First-principles data

When Ru$_3$Al$_2$Si$_2$ (ruthenium aluminum silicide) (I4/mmm) is calculated with DFT-r2SCAN, the bulk modulus K is 220 GPa. We ran r2SCAN+rVV10 on Cu2Zn2Ge3I12 (P-1) and found that its theoretical density is 5.14 g cm⁻³, its formation energy with respect to competing phases is 10 meV atom⁻¹ and its E$_{coh}$ per atom is 2.56 eV/atom. We ran r2SCAN+U on FeTi$_3$TaO$_{10}$ (iron titanium tantalum oxide) (C2/m) and found that its net magnetic moment μ is 0.00 μB/atom. We ran DFT-r2SCAN on sodium iridate (C2/m) and found that its cell volume per atom is 11.3 A^3/atom. When a single copper impurity atom in Hf$_2$TiN (hafnium titanium nitride) (Immm) is calculated with DFT-r2SCAN, the Cu solution enthalpy is 2.09 eV, the heat of solution of copper at its solubility limit is 2.62 eV, the ΔV$_{rel}$(Cu) is -4.6 Å³ and the heat of solution at saturation minus that from the element is 0.54 eV. We ran DFT-HSE06 on TlCuO$_2$ (thallium copper oxide) (Cmcm) and found that its theoretical minimum direct energy gap is 1.73 eV and its theoretical E$_g$ (with SOC) is 1.23 eV. We ran DFT-r2SCAN on CsRu$_2$As$_2$ (cesium ruthenium arsenide) (I4/mmm) and found that its E$_f$ is -0.49 eV/atom. We ran r2SCAN+rVV10 on intermetallic Ti$_3$Ta$_3$Ru$_8$Sn$_2$ (Pm$\bar{3}$m) and found that its bulk modulus K is 246 GPa. When the (010) face of Mg$_3$Nb$_4$O$_{12}$F$_2$ (C2/c) is calculated with DFT-r2SCAN, the E$_{surf}$ is 0.82 J m⁻². Experiment gives KF·4H2O (P21/c) a density of 1.455 g/cm³ (291 K). When KF·4H$_2$O (P2$_1$/c) is calculated with r2SCAN+rVV10, the theoretical density is 1.51 g cm⁻³, the formation energy with respect to competing phases is 0 meV atom⁻¹ and the E$_{coh}$ per atom is 3.62 eV/atom. When the (100) face of intermetallic ScCu$_4$Al (F$\bar{4}$3m) is calculated with DFT-r2SCAN, the ΔE$_{ads}$ of undissociated CH$_4$ at the r²SCAN level is -0.27 eV. When CdZnInAlAs2S2 (P21) is calculated with DFT-r2SCAN, the cell volume per atom is 23.8 A^3/atom. We ran DFT-r2SCAN on Sc$_5$N$_4$ (scandium nitride) (R$\bar{3}$m) and found that its net magnetic moment μ is 0.00 μB/atom. When Mg3Hg(SO4)4 (P-4m2) is calculated with DFT-r2SCAN, the E$_f$ is -1.77 eV/atom. When HfTaCuGe3Se (P4/nmm) is calculated with DFT-r2SCAN, the weighted surface energy of the Wulff shape is 0.53 J m⁻², the dominant facet family's share of the equilibrium crystal shape (ECS) area is 73 %, the ECS flatness is 5.5, the degree of elongation of the equilibrium particle shape is 1, the degree of sphericity of the equilibrium crystal habit is 0.60 and the formation energy of a 5-nanometer particle is -0.425 eV/atom. When NaAgMgZnGa$_2$S$_6$ (C2) is calculated with DFT-HSE06, the cell volume per atom is 22.1 A^3/atom. We ran r2SCAN+rVV10 on Cs$_2$ZnTe$_2$ (cesium zinc telluride) (Ibam) and found that its bulk modulus K is 18 GPa. We ran DFT-r2SCAN on ScHf$_5$S$_8$ (scandium hafnium sulfide) (Cm) and found that its cell volume per atom is 19.3 A^3/atom. When BiMg$_2$O$_3$(OH)$_3$ (Cm) is calculated with r2SCAN+rVV10, the net magnetic moment μ is 0.00 μB/atom. We ran r2SCAN+rVV10 on Ca4Be3(SeO4)F12 (P-4) and found that its theoretical density is 3.48 g cm⁻³, its formation energy with respect to competing phases is 9 meV atom⁻¹ and its E$_{coh}$ per atom is 5.30 eV/atom. We ran r2SCAN+rVV10 on Co3Zn2Ga3 (C2/m) and found that its cell volume per atom is 12.2 A^3/atom. When the (311) surface of BeAl2O4 (Fd-3m) is calculated with DFT-r2SCAN (remark: may be polar), the E$_{surf}$ is 2.01 J m⁻². We ran DFT-r2SCAN on the (30-31) surface of Ti6InGa (P-6m2) and found that its E$_{surf}$ is 1.83 J m⁻². When perovskite yttrium orthoferrite (ion: Cu, by: interstitial, directions: 1) is calculated with r2SCAN+U (on a learned potential's structures, which DFT didn't relax again where its forces were small, with any size correction from that potential's own relaxations), the interstitial Cu migration barrier along the lowest-energy path is 0.67 eV.